| Crystal | Symmetry | Case | Theory | Remark | Result |
|---|---|---|---|---|---|
| CaGa₄O₇ | C2/c | V_O, Wyckoff position 4e (0, 0.46, 0.25), at the chemical potential limit most favorable to the defect | r²SCAN with HSE06 band edges | further charges may be stable | charge-state +2 formation energy (EF at the VB maximum) -4.35 eV; charge-state +1 formation energy (EF at the VB maximum) -0.95 eV; charge-state 0 formation energy (EF at the VB maximum) 0.85 eV |
| Sr5SeS4 | C2/m | interstitial S, in the growth that favours it most | r²SCAN+rVV10 with HSE06 band edges | - | charge-state +2 formation energy (EF at the VB maximum) 1.20 eV; charge-state +1 formation energy (EF at the VB maximum) 1.43 eV; charge-state 0 formation energy (EF at the VB maximum) 1.71 eV; charge-state -2 formation energy (EF at the VB maximum) 7.74 eV |
| cubic Dy₂O₃ | - | Mgᵢ, under the most favorable growth conditions for the defect | r²SCAN with HSE06 band edges | - | charge-state +2 formation energy (EF at the VB maximum) -5.65 eV |
| Sr₆TiO₈ | Fm3̄m | Co_Ti, under the most favorable growth conditions for the defect | r²SCAN with HSE06 band edges | further charges may be stable | charge-state -3 formation energy (EF at the VB maximum) 10.18 eV |